First-principles data

- FeClF2 (Cc): r2SCAN+U largest altermagnetic splitting between spin-up and spin-down bands 0.23 eV, average AM spin splitting 0.051 eV, altermagnetic (AM) stabilisation energy ΔE = min(E_non-AM) − min(EAM) 0.6 meV per magnetic atom